BiCaO₂Cl in P2₁/m; DFT-r2SCAN; Ca rms displacement from equilibrium along a, ⟨u_a²⟩^(1/2), at 298 K: 0.102 Å; root-mean-square displacement of calcium atoms along b at 298 K: 0.098 Å; rms displacement of Ca along c at 298 K: 0.095 Å; Bi rms displacement from equilibrium along a, ⟨u_a²⟩^(1/2), at 298 K: 0.102 Å; root-mean-square displacement of bismuth atoms along b at 298 K: 0.100 Å; rms displacement of Bi along c at 298 K: 0.085 Å
LaGe5 in Immm; DFT-r2SCAN; La rms displacement from equilibrium along a, ⟨u_a²⟩^(1/2), at 298 K: 0.085 Å; root-mean-square displacement of lanthanum atoms along b at 298 K: 0.083 Å; rms displacement of La along c at 298 K: 0.097 Å; Ge rms displacement from equilibrium along a, ⟨u_a²⟩^(1/2), at 298 K: 0.124 Å; root-mean-square displacement of germanium atoms along b at 298 K: 0.093 Å; rms displacement of Ge along c at 298 K: 0.116 Å
Pt₂BaS₃ in P4₁2₁2; DFT-r2SCAN; rms displacement of Ba along c at 298 K: 0.107 Å; rms displacement of Ba perpendicular to c at 298 K: 0.160 Å; rms displacement of Pt along c at 298 K: 0.081 Å; rms displacement of Pt perpendicular to c at 298 K: 0.098 Å; rms displacement of S along c at 298 K: 0.089 Å; rms displacement of S perpendicular to c at 298 K: 0.122 Å
Nb2Ir2GaSb in I-42d; DFT-r2SCAN; rms displacement of Nb along c at 298 K: 0.056 Å; rms displacement of Nb perpendicular to c at 298 K: 0.057 Å; rms displacement of Ir along c at 298 K: 0.057 Å; rms displacement of Ir perpendicular to c at 298 K: 0.057 Å; rms displacement of Ga along c at 298 K: 0.068 Å; rms displacement of Ga perpendicular to c at 298 K: 0.071 Å
Ca5Al2P6 in Pbam; DFT-r2SCAN; P rms displacement from equilibrium along a, ⟨u_a²⟩^(1/2), at 298 K: 0.083 Å; root-mean-square displacement of phosphorus atoms along b at 298 K: 0.084 Å; rms displacement of P along c at 298 K: 0.086 Å
Co₅Ta₃B₂ in P4/mbm; DFT-r2SCAN; rms displacement of Ta along c at 298 K: 0.051 Å; rms displacement of Ta perpendicular to c at 298 K: 0.054 Å; rms displacement of Co along c at 298 K: 0.074 Å; rms displacement of Co perpendicular to c at 298 K: 0.057 Å; rms displacement of B along c at 298 K: 0.064 Å; rms displacement of B perpendicular to c at 298 K: 0.078 Å
LiTiO(AsO4) in Pnma; DFT-r2SCAN; As rms displacement from equilibrium along a, ⟨u_a²⟩^(1/2), at 298 K: 0.071 Å; root-mean-square displacement of arsenic atoms along b at 298 K: 0.063 Å; rms displacement of As along c at 298 K: 0.063 Å; O rms displacement from equilibrium along a, ⟨u_a²⟩^(1/2), at 298 K: 0.098 Å; root-mean-square displacement of oxygen atoms along b at 298 K: 0.100 Å; rms displacement of O along c at 298 K: 0.088 Å
LiLa2FeO6 in R-3; r2SCAN+U; rms displacement of O along c at 298 K: 0.098 Å; rms displacement of O perpendicular to c at 298 K: 0.092 Å
wurtzite-stannite ZnAg₂GeS₄; DFT-r2SCAN; Ag rms displacement from equilibrium along a, ⟨u_a²⟩^(1/2), at 298 K: 0.200 Å; root-mean-square displacement of silver atoms along b at 298 K: 0.152 Å; rms displacement of Ag along c at 298 K: 0.150 Å; Zn rms displacement from equilibrium along a, ⟨u_a²⟩^(1/2), at 298 K: 0.120 Å; root-mean-square displacement of zinc atoms along b at 298 K: 0.124 Å; rms displacement of Zn along c at 298 K: 0.124 Å
T2-MgAl2C2 in P-3m1; DFT-r2SCAN; rms displacement of Mg along c at 298 K: 0.080 Å; rms displacement of Mg perpendicular to c at 298 K: 0.091 Å; rms displacement of Al along c at 298 K: 0.066 Å; rms displacement of Al perpendicular to c at 298 K: 0.060 Å; rms displacement of C along c at 298 K: 0.073 Å; rms displacement of C perpendicular to c at 298 K: 0.063 Å
epsilon-Fe2N in P-31m; DFT-r2SCAN; rms displacement of Fe along c at 298 K: 0.070 Å; rms displacement of Fe perpendicular to c at 298 K: 0.074 Å; rms displacement of N along c at 298 K: 0.074 Å; rms displacement of N perpendicular to c at 298 K: 0.071 Å
NiMgGe in Pnma; DFT-r2SCAN; Ge rms displacement from equilibrium along a, ⟨u_a²⟩^(1/2), at 298 K: 0.083 Å; root-mean-square displacement of germanium atoms along b at 298 K: 0.074 Å; rms displacement of Ge along c at 298 K: 0.091 Å